Computed values

crystal, space group, method, result
Sr₂CaZr₃N₆, #12, HSE06 hybrid DFT, average nearest-neighbor distance around Ca (CN = 6) 2.559 angstrom; average nearest-neighbor distance around Sr (CN = 6) 2.597 angstrom
BaCa₂Pb₃S₆, #12, r2SCAN meta-GGA, average nearest-neighbor distance around Ca (CN = 6) 2.898 angstrom; average nearest-neighbor distance around Ba (CN = 6) 3.088 angstrom
SrCaMg₄P₂As₂, #8, r2SCAN meta-GGA, average nearest-neighbor distance around Ca (CN = 6) 3.098 angstrom; average nearest-neighbor distance around Sr (CN = 6) 3.128 angstrom
Ca₂Cd₃Se₄Te, #8, r2SCAN meta-GGA, average nearest-neighbor distance around Ca (CN = 6) 2.986 angstrom; average nearest-neighbor distance around Cd (CN = 6) 2.918 angstrom
CaZn₂H₃O₃F₃, #8, r2SCAN meta-GGA, average nearest-neighbor distance around Ca (CN = 6) 2.291 angstrom; average nearest-neighbor distance around Zn (CN = 6) 2.109 angstrom
SrCa₂Cd₃Se₆, #5, r2SCAN meta-GGA, average nearest-neighbor distance around Ca (CN = 6) 2.959 angstrom; average nearest-neighbor distance around Cd (CN = 6) 2.894 angstrom
SrCaCd₄O₆, #5, HSE06 hybrid DFT, average nearest-neighbor distance around Ca (CN = 6) 2.386 angstrom; average nearest-neighbor distance around Cd (CN = 6) 2.380 angstrom
SrCa3Mg2Se6, C2, r2SCAN meta-GGA, average nearest-neighbor distance around Ca (CN = 6) 2.950 angstrom; average nearest-neighbor distance around Sr (CN = 6) 3.028 angstrom